When F at a subsurface interstitial site of Sc-terminated ScSi(010) (axes c < a < b, the most weakly bound atom of an adsorbed layer of 10.3 F atoms/nm² (6 per cell), with the others left on the surface, most stable site 2.15 to 4.3 Å deep) is calculated with rev-vdW-DF2, the height h of F above the top atoms of the bare surface is -3.58 Å, the F–Sc nearest-neighbour distance is 2.16 Å, the F–Si nearest-neighbour distance is 2.60 Å, the nearest-neighbor F–F distance between this atom and the rest of the layer is 5.61 Å and the QTAIM charge of F is -0.88 e. When an interstitial F atom just below the stepped (211) surface of iridium (1.4 fluorine atoms per nm², in the most stable of the sites lying 2.15 to 4.3 Å under the surface) is calculated with rev-vdW-DF2 (remark: metastable, as a structure with a displaced host atom lies over 1 eV lower), the height h of F above the top atoms of the bare surface is -2.96 Å, the F–Ir nearest-neighbour distance is 2.01 Å and the QTAIM charge of F is -0.61 e.